First-principles data

| compound | method | remark | shortest bond from adsorbate Mo to surface Mo [Å] | shortest bond from adsorbate Cl to surface Mo [Å] | shortest bond from adsorbate O to surface Mo [Å] | longest Mo-Cl bond length within the adsorbate [Å] | longest Mo-O bond length within the adsorbate [Å] |
|---|---|---|---|---|---|---|---|
| MoO2Cl2 adsorbed on the Mo(321) surface | rev-vdW-DF2 | some starts fell apart, so it may be short-lived | 2.58 | 2.52 | 1.95 | 2.51 | 2.08 |